Simulation summary

Task: estimate the r2SCAN on HSE06 geometries result for the complex formed by a substitutional Sr impurity at the Hf site and a substitutional C impurity at the O site in monoclinic hafnia (charge -1, spin 1/2, on the O site with 3 Hf at a mean 2.08 Å, about C1 symmetry, nucleus: Sr with 6 O at 2.27 to 2.48 Å, part of the defect, 2.86 Å from the atom with the most spin) (remark: the isotropic part lacks core polarization).
Answer: isotropic ⁸⁷Sr hyperfine coupling a 2.85 MHz and axial ⁸⁷Sr hyperfine coupling b (A∥ = a + 2b) -0.33 MHz